DFT results

ScZrBi in I4/mmm, tetragonal
functional: r2SCAN+rVV10
E_form: -0.60 eV per atom

SrLa9Al2N8 in P4mm, tetragonal
functional: r2SCAN meta-GGA
E_form: -1.27 eV per atom